DFT results

| crystal | symmetry | system | functional | remark | result |
|---|---|---|---|---|---|
| Cl<sub>6</sub>GeRbSc (11-20) surface | P312 | 10.0 Å film | DFT-PBEsol | - | electron affinity 3.51 eV |
| Ta<sub>5</sub>W<sub>4</sub>Zn | - | slab cut parallel to the (101) plane, about 13 Å thick ({510} on the underlying cubic axes), with V for the outermost Ta | DFT-r2SCAN | - | density of states within about 0.2 eV of the Fermi level 0.631 states/eV per atom; spin polarisation near the Fermi level 12.19 %; largest spin moment on one atom 2.323 μB |
| Ag2In3Bi | Fmm2 | (110) surface, 4.9 Å film | DFT-HSE06 | - | calculated band gap 0.00 eV |
| SrMg2Pt | R3m | - | r2SCAN+SOC | doubtful: it includes the strain energy of another functional's geometry | formation energy -0.52 eV/atom |